{"compound": "ordered Cd₀.₂₅Hg₀.₇₅Se₀.₇₅Te₀.₂₅", "space_group": "R3m, rhombohedral", "method": "GGA-PBEsol", "remark": "without LO-TO splitting", "ω_max(Γ) [1/cm]": 173}
{"compound": "Cr₃MnTa₂", "space_group": "R3̄m, rhombohedral", "method": "r²SCAN+rVV10", "volume [Å³ per atom]": 13.3}
{"compound": "C₄MgSr", "space_group": "Cmmm, orthorhombic", "method": "DFT-LDA", "mh* (harmonic average over directions) [m0]": 1.316}
{"compound": "ordered ZnGa₀.₅Al₀.₅", "space_group": "C2/m, monoclinic", "system": "at p = 4 GPa", "method": "GGA-PBEsol", "mean density of states in a window of roughly ±0.2 eV centred on EF [states/eV per atom]": 0.295, "average Fermi velocity [10⁵ m/s]": 13.66}